- Al$_3$B$_2$P$_3$As$_2$ (R3m, No. 160), neutral arsenic-on-aluminum antisite defect (next to 3 As and 1 P), cell size N$_{atoms}$ = 70: DFT-HSE06 calculated electronic gap between occupied and empty levels 0.838 eV
- ilmenite nickel titanate (R$\bar{3}$, No. 148), nitrogen substitutional on oxygen, 1 out of 24: DFT-HSE06 (remark: not the ground state) calculated electronic gap between occupied and empty levels 1.591 eV, total spin magnetic moment of the cell 15 μ_B, largest on-site spin moment 1.713 μ_B
- Mg3GaAlN4 (Cc), neutral Mg vacancy (site 3 of 3), 36-atom cell: r2SCAN0 calculated electronic gap between occupied and empty levels 0.000 eV, largest on-site spin moment 0.533 μ_B
- y-yttrium disilicate, tin substitutional on yttrium, 1 out of 8: DSH calculated electronic gap between occupied and empty levels 2.871 eV, total spin magnetic moment of the cell 1 μ_B, largest on-site spin moment 0.229 μ_B